Simulation summary

3C-SiC in F-43m, No. 216, substitutional platinum on the silicon site, 3C polytype, charge 0, spin 1, about Cs symmetry, nucleus: C with 3 Si at 1.84 to 1.88 Å and 1 Pt at 2.05 Å, 2.05 Å from the atom with the most spin | PBEsol on HSE06 geometries (remark: the ground state is unsure) | ¹³C Fermi contact term a: 4.20 MHz | ¹³C anisotropic hyperfine parameter b (A∥ = a + 2b): 6.54 MHz | Voronoi atomic spin population ρ: 0.170 electrons